First-principles data

crystal	case	functional	Pb–O nearest-neighbour bond length for charge +3 [angstrom]	displacement of Pb from the lattice site in charge state +3 [angstrom]	Pb–O nearest-neighbour bond length for charge -1 [angstrom]	displacement of Pb from the lattice site in charge state -1 [angstrom]	Pb–O nearest-neighbour bond length for charge -3 [angstrom]	displacement of Pb from the lattice site in charge state -3 [angstrom]
LiNbO3-type lithium tantalate	substitutional lead on the tantalum site	DD-RSH-CAM	2.03	0.13	2.07	0.01	2.29	0.18